First-principles data

With DFT-r2SCAN, we obtain for Mg₄Pd₃Zn (P4/mmm, No. 123) a mean Bader basin volume (Mg) of 5.7 Å³, a mean Bader basin volume (Pd) of 26.7 Å³ and a mean Bader basin volume (Zn) of 25.7 Å³. With DFT-r2SCAN, we obtain for Zr₂Pd₄GaAl (P3̄m1, No. 164) a permittivity at 633 nm (ε1) of 11 and a permittivity at 633 nm (ε2) of 9.7. With r²SCAN+rVV10, we obtain for NaBa3SbS6 (R-3c) a mean Bader charge (Na) of 0.86 e, a mean Bader charge (Ba) of 1.50 e, a mean Bader charge (Sb) of 1.73 e and a mean Bader charge (S) of -1.18 e. Calculations on YRuPdGe₂ (I4̄m2, No. 119) with DFT-r2SCAN yield an interband ε2 (3 eV) of 11 and an interband ε2 (5 eV) of 8.9. With DFT-r2SCAN, we obtain for BaScPt2Zn (I-4m2) an absorption of a small sphere in water (400 to 700 nm) of 19 μm²/μm³ and an absorption of a small sphere in water (700 to 1350 nm) of 6.9 μm²/μm³. Calculations on Al₃Sn(BO₃)₄ (R32, No. 155) with DFT-r2SCAN yield a bulk over shear modulus of 1.94, a longitudinal sound speed of 9.14 km/s, a transverse sound speed of 5.05 km/s, a mean sound speed of 5.63 km/s, a Debye temperature of 806 K and a minimum lattice thermal conductivity of 2.5 W/(m K). Calculations on HfRu2IrB (P4/mmm) with DFT-r2SCAN yield a bulk modulus of 272 GPa. With r²SCAN+U, we obtain for YFeO3 (P63/mmc) an electron mass (in the ab plane) of 3.8 m_e. With r²SCAN+rVV10, we obtain for Bi₅Ga₃Cl₁₂ (R3̄c, No. 167) an electron density of states mass of 8.8 m_e, an effective density of conduction states at 300 K of 6.5e+20 per cm³, a distance to the next conduction band of 0.00 eV, a hole mass of 7.1 m_e, a hole density of states mass of 9.1 m_e and an effective density of valence states at 300 K of 6.9e+20 per cm³. Calculations on TlCu₂Te₂ (I4/mmm, No. 139) with DFT-r2SCAN yield a colour CIELAB (L*) of 66, a colour CIELAB (a*) of -3, a colour CIELAB (b*) of -11 and a colour CIELAB (C*) of 12. With DFT-r2SCAN, we obtain for Ti2MoRh (P4/mmm) a unscreened plasma energy of free electrons of 5.21 eV, a least unscreened plasma energy over polarisations of 4.81 eV, a lowest plasmon of 11.01 eV, a plasmonic quality −ε1/ε2 at 633 nm of 0.09, a sunlight absorbed by an opaque piece of 36 % and a daylight through a 10 nm film of 13 %. With DFT-r2SCAN, we obtain for SrGa4 (I4/mmm) a states at the Fermi level per eV per atom of its element (Sr 4d) of 0.13, a states at the Fermi level per eV per atom of its element (Ga 4s) of 0.032 and a states at the Fermi level per eV per atom of its element (Ga 4p) of 0.15.